DFT results

gas-phase ion-pair formation e⁻ + GeCl3(NHtBu) → GeCl2(NHtBu)⁺ + Cl⁻ + e⁻ by ωB97M-V//ωB97X-D3(BJ) (remark: not checked against measurements) → thermodynamic threshold energy at 0 K 7.57 eV
gas-phase dissociative electron attachment e⁻ + MeCp → C6H6⁻ (SMILES CC1=CC=C[C]1) + H, parent molecule: methylcyclopentadienyl radical by CCSD(T)//ωB97X-D3(BJ) (remark: not checked against measurements) → thermodynamic threshold energy at 0 K 3.20 eV
gas-phase ion-pair formation e⁻ + ScCp3 → ScCp2⁺ + Cp⁻ + e⁻ by ωB97M-V//ωB97X-D3(BJ) (remark: not checked against measurements) → thermodynamic threshold energy at 0 K 6.40 eV
gas-phase formation of the bare Au⁺ ion via e⁻ + Au(NH3) → Au⁺ + NH3 + 2e⁻ by CCSD(T)//ωB97X-D3(BJ) (remark: not checked against measurements) → thermodynamic threshold energy at 0 K 9.68 eV
gas-phase electron–AsF5 collision process yielding the AsF4⁺ fragment ion, a neutral F atom and 2 free electrons by r2SCAN-D4//ωB97X-D3(BJ) (remark: not checked against measurements) → thermodynamic threshold energy at 0 K 13.80 eV
gas-phase dissociative ionization e⁻ + SiCl2(NMe3) → SiCl(NMe3)⁺ + Cl + 2 e⁻ by B2GP-PLYP-D3(BJ)//ωB97X-D3(BJ) (remark: not checked against measurements) → thermodynamic threshold energy at 0 K 10.17 eV
the gas-phase ion-pair formation e⁻ + Mg(SiH3)Cl → Mg(SiH3)⁺ + Cl⁻ + e⁻ by ωB97M-V//ωB97X-D3(BJ) (remark: not checked against measurements) → thermodynamic threshold energy at 0 K 7.68 eV
gas-phase formation of the bare Sn⁺ ion via e⁻ + Sn(OAc) → Sn⁺ + OAc + 2e⁻ by r2SCAN-D4//ωB97X-D3(BJ) (remark: not checked against measurements) → thermodynamic threshold energy at 0 K 11.09 eV
gas-phase dissociative electron attachment e⁻ + Ti(MeCp)F3 → Ti(MeCp)F2 + F⁻ by ωB97M-V//ωB97X-D3(BJ) (remark: not checked against measurements) → thermodynamic threshold energy at 0 K 1.88 eV
gas-phase electron–ZnCl2(AsH3) collision process yielding the ZnCl(AsH3)⁺ fragment ion, a neutral Cl atom and 2 free electrons by r2SCAN-D4//ωB97X-D3(BJ) (remark: not checked against measurements) → thermodynamic threshold energy at 0 K 10.84 eV
the gas-phase dissociative ionization e⁻ + MoCp(CO) → MoCp + CO⁺ + 2 e⁻ by r2SCAN-D4//ωB97X-D3(BJ) (remark: not checked against measurements; a ground state's spin is unsure) → thermodynamic threshold energy at 0 K 16.22 eV
the gas-phase dissociative ionization e⁻ + MoCl2(NCMe) → MoCl(NCMe)⁺ + Cl + 2 e⁻, NCMe: acetonitrile by ωB97M-V//ωB97X-D3(BJ) (remark: not checked against measurements) → thermodynamic threshold energy at 0 K 10.87 eV
the gas-phase dissociative ionization e⁻ + SiCl3(NH3) → SiCl2(NH3) + Cl⁺ + 2 e⁻ by r2SCAN-D4//ωB97X-D3(BJ) (remark: not checked against measurements) → thermodynamic threshold energy at 0 K 15.60 eV
the gas-phase dissociative electron attachment e⁻ + Mo(iPrCp)2H → Mo(iPrCp)2 + H⁻ by PBE0-D3(BJ)//ωB97X-D3(BJ) (remark: not checked against measurements) → thermodynamic threshold energy at 0 K 1.98 eV
dissociative attachment process e + TeBr4 → Br⁻ + TeBr3 in the gas phase by PBE0-D3(BJ)//ωB97X-D3(BJ) (remark: not checked against measurements) → thermodynamic threshold energy at 0 K -1.42 eV
gas-phase dissociative ionization e⁻ + WCl5(OMe2) → WCl4(OMe2)⁺ + Cl + 2 e⁻ by B2GP-PLYP-D3(BJ)//ωB97X-D3(BJ) (remark: not checked against measurements) → thermodynamic threshold energy at 0 K 10.17 eV
gas-phase ion-pair formation e⁻ + SnH2(thf) → SnH2⁻ + THF⁺ + e⁻, thf: tetrahydrofuran by ωB97M-V//ωB97X-D3(BJ) (remark: not checked against measurements) → thermodynamic threshold energy at 0 K 8.80 eV
dissociative attachment process e + CoHF2 → H⁻ + CoF2 in the gas phase by CCSD(T)//ωB97X-D3(BJ) (remark: not checked against measurements; spin-contaminated) → thermodynamic threshold energy at 0 K 0.59 eV
gas-phase dissociative electron attachment e⁻ + AuMe(N2) → Au(N2)⁻ + CH3 by r2SCAN-D4//ωB97X-D3(BJ) (remark: not checked against measurements) → thermodynamic threshold energy at 0 K 1.12 eV
gas-phase electron–Ge(GeH3)Cl3 collision process yielding the Ge(GeH3)Cl2⁺ fragment ion, a neutral Cl atom and 2 free electrons by B2GP-PLYP-D3(BJ)//ωB97X-D3(BJ) (remark: not checked against measurements) → thermodynamic threshold energy at 0 K 11.28 eV
gas-phase dissociative electron attachment e⁻ + InH(NMe2)2 → InH(NMe2) + NMe2⁻ by PBE0-D3(BJ)//ωB97X-D3(BJ) (remark: not checked against measurements) → thermodynamic threshold energy at 0 K 1.93 eV
the gas-phase ion-pair formation e⁻ + Ag(PF3) → Ag⁺ + PF3⁻ + e⁻ by B2GP-PLYP-D3(BJ)//ωB97X-D3(BJ) (remark: not checked against measurements) → thermodynamic threshold energy at 0 K 7.99 eV
the gas-phase dissociative ionization e⁻ + B(SH) → B + SH⁺ + 2 e⁻ by B2GP-PLYP-D3(BJ)//ωB97X-D3(BJ) (remark: not checked against measurements) → thermodynamic threshold energy at 0 K 14.28 eV
gas-phase dissociative ionization e⁻ + GeCl3(SMe) → GeCl3⁺ + SMe + 2 e⁻ by PBE0-D3(BJ)//ωB97X-D3(BJ) (remark: not checked against measurements) → thermodynamic threshold energy at 0 K 11.50 eV